DFT results

NH/TiN(111) (1 ML, adsorbed at the next-layer N sites), reaction MoF6 → MoF5* + F*, A = 0.93 nm² per cell / optB88-vdW//r2SCAN+rVV10 (remark: not checked against measurements) / ΔE_rxn (separated reactants → adsorbed products, surface annealed): -1.32 eV
amorphous SiO2 surface bearing 4.1 OH groups per nm², reaction [C5H13O2Si]* + Ru(PhEt)(Et-chd) → [C5H13O2Si]Ru(PhEt)* + Et-chd (Ru(PhEt)(Et-chd) = (1-ethyl-1,4-cyclohexadiene)(ethylbenzene)ruthenium) at a full inhibitor layer of trimethoxy(propyl)silane (bound by Si(nPr)(OMe)3 + H* → SiC5H13O2* + CH4O; 2.8 per nm²), in-plane cell area 1.45 nm², pressure of the gas 10 Pa / transition-state theory on rev-vdW-DF2//r2SCAN+rVV10 (remark: not checked against measurements; from a constrained structure, not a true saddle; one patch of a glass that a learned potential made; the constraint may raise the top; the slab has a lower form; the true top may be higher; with estimated vibrations) / base-10 logarithm of the unimolecular rate constant from the adsorbed state in s⁻¹ at 250 °C: -17.4
pristine W(110), reaction [C5H7O2]* + WF6 → F* + [C5H7O2]WF5* at a full inhibitor layer of acetylacetone (enol) (bound by Hacac → C5H7O2* + ½ H2; 2.7 per nm²), in-plane cell area 1.48 nm², pressure of the gas 10 Pa / transition-state theory on optB88-vdW//r2SCAN+rVV10 (remark: not checked against measurements; with estimated vibrations) / log10(k_−1/s⁻¹) for the reverse step at 400 °C: 4.9
amorphous HfO2 surface bearing 6.7 OH groups per nm², HfCl4 adsorbed on a full inhibitor layer of dichlorodimethylsilane (bound by SiMe2Cl2 + H* → SiC2H6Cl* + HCl; 3.3 per nm²), less one molecule per cell,, in-plane cell area 1.19 nm², pressure of the gas 10 Pa / transition-state theory on optB88-vdW//r2SCAN+rVV10 (remark: not checked against measurements; one patch of a glass that a learned potential made; with estimated vibrations) / log₁₀ of the equilibrium fractional surface coverage of the undissociated molecule at 250 °C, reactions excluded: -3.4
bare Cu(111), reaction HfCl4 → HfCl3* + Cl* at a full inhibitor layer of thiophene (bound by thiophene → C4H3S* + ½ H2; 4.7 per nm²), less one molecule per cell,, 1.48 nm² cell / rev-vdW-DF2//r2SCAN+rVV10 (remark: not checked against measurements; the inhibitors move aside, over an unknown barrier) / ΔE_rxn (separated reactants → adsorbed products): -0.20 eV
pristine Ru(0001), reaction HfCl4 → HfCl3* + Cl* at a full inhibitor layer of butyltrihydroxysilane (bound by Si(nBu)(OH)3 → SiC4H11O3* + ½ H2; 5.1 per nm²), less one molecule per cell,, in-plane cell area 1.57 nm², pressure of the gas 10 Pa / transition-state theory on r2SCAN+rVV10 (remark: not checked against measurements; from a constrained structure, not a true saddle; the rate leaves out the wait in a deeper state, so may be far too fast; the reference layer relaxed to a lower form; the top may be a constrained point on the way into the layer; with estimated vibrations) / log10 of the pre-exponential factor for the reaction from the adsorbed state in s⁻¹ at 250 °C: 12.4 / base-10 logarithm of the unimolecular rate constant from the adsorbed state in s⁻¹ at 250 °C: 6.8